DFT results

PBEsol run on U2RuC2 (001) (I4/mmm, No. 139), 18.5 Å film finished: average DOS within approximately ±0.2 eV of the Fermi level = 1.470 states/eV per atom, spin polarisation in the vicinity of the Fermi level = 38.24 %, largest atomic spin magnetic moment = 0.825 μB
r2SCAN run on Mo3CrC4 (100) (Imm2, No. 44), 5.7 Å film finished: average DOS within approximately ±0.2 eV of the Fermi level = 0.555 states/eV per atom